DFT results

Within HSE06+D3(BJ), a regular Al-Sn bond near the interface of amorphous Al2O3 on SnO(001) (0.7 Å into the SnO from interface 1, total charge 0, reaction: Al-Sn + HF → Al-F + H-Sn) (remark: one path at one site in one model; may include a change elsewhere in the stack; more than one step, with one saddle converged; not checked against measurements) is found to have a transition-state energy, E_TS, with the bare neutral site and HF in the gas phase as the energy zero of 1.19 eV.

Within HSE06 hybrid DFT, a normal Si-O bond near the interface of a-SiO2 on beta-Ga2O3(-201) (1.7 Å into the amorphous SiO2 from interface 1, total charge 0, reaction: Si-O + HF → Si-F + H-O) (remark: one path at one site in one model; the bonds that change differ from those named; an end point may not be fully relaxed; the top is that of the reactants' approach, before the bond breaks; not checked against measurements) is found to have a transition-state energy, E_TS, with the bare neutral site and HF in the gas phase as the energy zero of 0.99 eV.

Within HISS, a normal Al-O bond close to the 4H-SiC(0001)/Al2O3 interface (1.3 Å into the amorphous Al2O3 from interface 1, the Si face, (0001), of 4H-SiC against Al2O3, total charge 0, reaction: among the atoms of Al-O + HF, a step that breaks O-H and forms O-H) (remark: one path at one site in one model; a more direct path may be much lower; not checked against measurements) is found to have a transition-state energy, E_TS, with the bare neutral site and HF in the gas phase as the energy zero of 0.35 eV.